DFT (LDA) gives Cd₂Zn₈Se₇STe₂ [C2] (remark: doubtful: it includes the strain energy of another functional's geometry) an energy of mixing from CdZn4Se4Te and CdZn4S4Te in the Imm2 structure of 1.692 meV/atom.